Computed values

Formula, Space group, System, Theory, Remark, Result
rhombohedral Ba₃Cu₃Si₂, "R-3m, #166", -, r2SCAN+SOC, -, electronic density of states near the Fermi level (within about 0.4 eV) 0.376 states/eV per atom
orthorhombic MoPb₃O₈, "Immm, #71", -, r2SCAN meta-GGA, -, electronic density of states near the Fermi level (within about 0.4 eV) 0.216 states/eV per atom
cubic Ag₆SbAsO₈, "P23, #195", -, DFT (PBEsol), -, electronic density of states near the Fermi level (within about 0.4 eV) 0.372 states/eV per atom; max. Γ phonon freq. (computed cell) 702.0 cm⁻¹
Y8NSe3S3, R-3m, "neutral Y vacancy (5-fold site), 30-atom cell", HSE06 hybrid DFT, -, electronic density of states near the Fermi level (within about 0.4 eV) 0.329 states/eV per atom
triclinic BaMg₃Ga₂, "P-1, #2", "neutral V_Mg (next to 4 Ga and 5 Mg), supercell of 36 atoms", HSE06 hybrid DFT, -, electronic density of states near the Fermi level (within about 0.4 eV) 0.434 states/eV per atom
monoclinic Sc₃Mn₂IrSn₂Ge, "Pm, #6", -, r2SCAN meta-GGA, -, electronic density of states near the Fermi level (within about 0.4 eV) 0.495 states/eV per atom; spin polarization P close to the Fermi level -15.06 %; largest atomic spin magnetic moment 3.824 μB; excess enthalpy over a mechanical mixture of Amm2 Sc₃Mn₂IrGe₃ and Amm2 Sc₃Mn₂IrSn₃ 11.03 meV per atom
tetragonal CaPtZnAl₂, "I4mm, #107", "Au_Zn, 1-in-9 replacement", r2SCAN+SOC, -, electronic density of states near the Fermi level (within about 0.4 eV) 0.454 states/eV per atom
tetragonal Sr₈Sb₅Te, "I-4, #82", "neutral V_Sr (site 2 of 2), supercell of 28 atoms", r2SCAN meta-GGA, -, electronic density of states near the Fermi level (within about 0.4 eV) 0.645 states/eV per atom
tetragonal WPt₂Cu, "P4/mmm, #123", "neutral Oᵢ, supercell of 32 atoms", r2SCAN meta-GGA, -, electronic density of states near the Fermi level (within about 0.4 eV) 0.502 states/eV per atom
tetragonal Nb₈SeS₃, "I4mm, #107", -, GFN1-xTB (tight binding), doubtful: it relaxed to a cell whose proportions differ from the given one's by over 8%, electronic density of states near the Fermi level (within about 0.4 eV) 1.696 states/eV per atom; excess enthalpy over a mechanical mixture of P4/nmm Nb₂Se and P4/nmm Nb₂S -1.538 meV per atom
trigonal TiMo₃Se₂Te₆, "P3m1, #156", -, rev-vdW-DF2, -, electronic density of states near the Fermi level (within about 0.4 eV) 0.338 states/eV per atom
orthorhombic Ta₃Nb₄N₇, "Amm2, #38", "O_N (site 1 of 7), 7.14% O doping", HSE12s, -, electronic density of states near the Fermi level (within about 0.4 eV) 0.105 states/eV per atom
tetragonal Ti₃Mo₂Ni, "P4/mmm, #123", -, HISS, -, electronic density of states near the Fermi level (within about 0.4 eV) 0.848 states/eV per atom
Hf2PdNi3Al2, P3m1, "neutral Ni-on-Al antisite (next to 6 Ni), 32-atom cell", r2SCAN meta-GGA, -, electronic density of states near the Fermi level (within about 0.4 eV) 0.549 states/eV per atom
Zr3ZnP, Cmcm, -, BLYP, -, electronic density of states near the Fermi level (within about 0.4 eV) 0.742 states/eV per atom
ZnInGa3, P1, "Cd substituting for Zn, 1 in 5", r2SCAN+SOC, -, electronic density of states near the Fermi level (within about 0.4 eV) 0.333 states/eV per atom